Crystal, Space group, Method, Density of states within about 0.4 eV of the Fermi energy [states/eV per atom]
orthorhombic Ca₂Ag₅Zn₅, No. 47, vdW-DF2, 0.436